Computed values

the CH₂CH₂CHCHCH ring adsorbed on Ru(101̄5) was studied in rev-vdW-DF2, where its net Bader charge on the adsorbate equals -0.25 e, its work function change on adsorption (one adsorbate per 1.35 nm²) equals -0.43 eV and its highest harmonic wavenumber of the adsorbate equals 3092 cm-1.